Computed values

Ta<sub>3</sub>Mn<sub>3</sub>Sb<sub>2</sub> (Pmm2), +2.4% biaxial strain in the (010) plane
functional: rev-vdW-DF2
density of electronic states g(E) within roughly 0.2 eV on either side of the Fermi level: 0.702 states/eV per atom
electron spin polarization in an energy window around E<sub>F</sub>: 27.46 %
maximum atom-resolved spin moment: 2.426 Bohr magnetons

HfCl<sub>3</sub> (P6<sub>3</sub>/mcm), at 1.5 GPa
functional: r2SCAN+D3(BJ)
remark: doubtful
density of electronic states g(E) within roughly 0.2 eV on either side of the Fermi level: 0.299 states/eV per atom

ordered W<sub>0.5</sub>Mo<sub>0.5</sub>Te<sub>2</sub>, nanosheet
functional: PBE
remark: doubtful
density of electronic states g(E) within roughly 0.2 eV on either side of the Fermi level: 0.178 states/eV per atom

MoVS<sub>2</sub>Te<sub>2</sub> (P3m1)
functional: rVV10
density of electronic states g(E) within roughly 0.2 eV on either side of the Fermi level: 0.294 states/eV per atom
electron spin polarization in an energy window around E<sub>F</sub>: -55.80 %
maximum atom-resolved spin moment: 0.662 Bohr magnetons

Ti<sub>2</sub>PbC MAX phase, -1.5% biaxial strain in the (0001) plane
functional: PBEsol
density of electronic states g(E) within roughly 0.2 eV on either side of the Fermi level: 0.510 states/eV per atom
E(ε) − E(0): 8.009 meV per atom
avg. in-plane stress (+ = tension): -5.123 GPa

InSbAlAs<sub>3</sub> (Imm2)
functional: PBEsol
density of electronic states g(E) within roughly 0.2 eV on either side of the Fermi level: 0.310 states/eV per atom

CoCu<sub>2</sub>Al<sub>3</sub> (Fmm2), at 10 GPa
functional: PBE
density of electronic states g(E) within roughly 0.2 eV on either side of the Fermi level: 0.487 states/eV per atom

TiMoN<sub>2</sub> (P-3m1), on the lattice of ZrMoN2
functional: PBE
remark: doubtful
density of electronic states g(E) within roughly 0.2 eV on either side of the Fermi level: 0.347 states/eV per atom

HfTiSi2 (Cmmm)
functional: revTPSS
density of electronic states g(E) within roughly 0.2 eV on either side of the Fermi level: 0.524 states/eV per atom

ordered W<sub>0.375</sub>Mo<sub>0.625</sub> (C2), +2.4% biaxial strain in the (001) plane
functional: LAK
density of electronic states g(E) within roughly 0.2 eV on either side of the Fermi level: 0.483 states/eV per atom

GeSi<sub>3</sub>C<sub>3</sub>Sn (P3m1)
functional: r2SCAN
density of electronic states g(E) within roughly 0.2 eV on either side of the Fermi level: 0.157 states/eV per atom

CuSe (P4<sub>2</sub>/mmc)
functional: PBE
density of electronic states g(E) within roughly 0.2 eV on either side of the Fermi level: 0.361 states/eV per atom
avg. Fermi velocity v<sub>F</sub>: 7.180 10⁵ m/s

Mo<sub>2</sub>Fe<sub>2</sub>NiSi<sub>4</sub> (P3m1)
functional: PBE
density of electronic states g(E) within roughly 0.2 eV on either side of the Fermi level: 0.825 states/eV per atom

CdNiGe<sub>2</sub>O<sub>4</sub> (Cm), on the lattice of CdSnGe2O4
functional: rev-vdW-DF2
density of electronic states g(E) within roughly 0.2 eV on either side of the Fermi level: 0.213 states/eV per atom
electron spin polarization in an energy window around E<sub>F</sub>: 5.21 %
maximum atom-resolved spin moment: 1.371 Bohr magnetons

HfMoSi2C4 (P3m1)
functional: RPBE
remark: doubtful
density of electronic states g(E) within roughly 0.2 eV on either side of the Fermi level: 0.252 states/eV per atom

LiCaMg<sub>2</sub> (P4/mmm), +2.4% biaxial strain in the (001) plane
functional: PBEsol
density of electronic states g(E) within roughly 0.2 eV on either side of the Fermi level: 0.570 states/eV per atom
avg. in-plane stress (+ = tension): 0.902 GPa

TaMo (Cmmm), +0.75% biaxial strain in the (100) plane
functional: PBE
density of electronic states g(E) within roughly 0.2 eV on either side of the Fermi level: 0.736 states/eV per atom
avg. Fermi velocity v<sub>F</sub>: 6.433 10⁵ m/s
E(ε) − E(0): 2.180 meV per atom
avg. in-plane stress (+ = tension): 2.805 GPa

ZrNbS3Te (P3m1)
functional: PBE+D3(BJ)
density of electronic states g(E) within roughly 0.2 eV on either side of the Fermi level: 0.793 states/eV per atom

HfZrN2 (R-3m)
functional: r2SCAN
density of electronic states g(E) within roughly 0.2 eV on either side of the Fermi level: 0.300 states/eV per atom
avg. Fermi velocity v<sub>F</sub>: 8.806 10⁵ m/s

NbWAl<sub>6</sub> (P4/mmm), at 12 GPa
functional: r2SCAN
density of electronic states g(E) within roughly 0.2 eV on either side of the Fermi level: 0.359 states/eV per atom

ZrVS<sub>4</sub> (P-3m1)
functional: LDA
remark: doubtful
density of electronic states g(E) within roughly 0.2 eV on either side of the Fermi level: 0.353 states/eV per atom
electron spin polarization in an energy window around E<sub>F</sub>: 55.87 %

AuCu<sub>2</sub> (P-3m1)
functional: MS2
density of electronic states g(E) within roughly 0.2 eV on either side of the Fermi level: 0.296 states/eV per atom
avg. Fermi velocity v<sub>F</sub>: 10.53 10⁵ m/s

LiLu<sub>2</sub>Pt (Fm-3m), +1.6% uniaxial strain along [001]
functional: rSCAN
density of electronic states g(E) within roughly 0.2 eV on either side of the Fermi level: 0.687 states/eV per atom
avg. Fermi velocity v<sub>F</sub>: 3.297 10⁵ m/s

Mn<sub>2</sub>Ag<sub>4</sub>GaSn (R-3m)
functional: SCAN
density of electronic states g(E) within roughly 0.2 eV on either side of the Fermi level: 0.278 states/eV per atom
electron spin polarization in an energy window around E<sub>F</sub>: -18.72 %
maximum atom-resolved spin moment: 4.118 Bohr magnetons

ZrHfCN (R3m)
functional: MS2
density of electronic states g(E) within roughly 0.2 eV on either side of the Fermi level: 0.228 states/eV per atom
avg. Fermi velocity v<sub>F</sub>: 8.801 10⁵ m/s

AgNi2Al3 (P2/m)
functional: LDA
density of electronic states g(E) within roughly 0.2 eV on either side of the Fermi level: 0.305 states/eV per atom

HfTiSi4 (Amm2), +1% uniaxial strain along [100]
functional: PBEsol
density of electronic states g(E) within roughly 0.2 eV on either side of the Fermi level: 0.234 states/eV per atom
E(ε) − E(0): 1.121 meV per atom
uniaxial stress (tension positive): 2.490 GPa

Ti<sub>2</sub>TaC<sub>2</sub>N (I4mm)
functional: PW91
density of electronic states g(E) within roughly 0.2 eV on either side of the Fermi level: 0.344 states/eV per atom

PtSi<sub>2</sub>C<sub>2</sub>Sn (Imm2)
functional: optB88-vdW
remark: doubtful
density of electronic states g(E) within roughly 0.2 eV on either side of the Fermi level: 0.147 states/eV per atom

ZrWN<sub>2</sub> (P4/mmm), at 4.5 GPa
functional: PBE
density of electronic states g(E) within roughly 0.2 eV on either side of the Fermi level: 0.521 states/eV per atom
avg. Fermi velocity v<sub>F</sub>: 6.055 10⁵ m/s

AgGaSSe, nanosheet
functional: PBEsol
density of electronic states g(E) within roughly 0.2 eV on either side of the Fermi level: 0.682 states/eV per atom
in-plane ⟨Y<sub>2D</sub>⟩: 22.56 N/m

ScNbS<sub>4</sub> (P2/m), +2.25% biaxial strain in the (100) plane
functional: rev-vdW-DF2
density of electronic states g(E) within roughly 0.2 eV on either side of the Fermi level: 0.124 states/eV per atom
E(ε) − E(0): 9.395 meV per atom
avg. in-plane stress (+ = tension): 3.211 GPa